First-principles data

Calculations on GeN8Si2Sn3 (Pm, no. 6) with PBEsol yield a min. N–1NN distance of 1.732 Å and a largest N–ligand distance in the first coordination shell of 2.025 Å.
With LDA, we obtain for Cl2Zn (P42/nmc, no. 137) an E − E(Pna21) of -5.41 meV atom⁻¹.